Calculated properties

Mg$_3$ZnS$_4$ [P$\bar{4}$3m] | r2SCAN | dω_max/dP: 7.1 cm-1/GPa | −d ln ω$_{max}$/d ln V: 1.31 | lowest mode gamma of vibrations at 50 cm-1 or higher: -1.3 | B$_0$: 64 GPa
Ir$_3$Si [I4/mcm] | r2SCAN | dω_max/dP: 2.0 cm-1/GPa | −d ln ω$_{max}$/d ln V: 1.51 | lowest mode gamma of vibrations at 50 cm-1 or higher: 1.1 | B$_0$: 324 GPa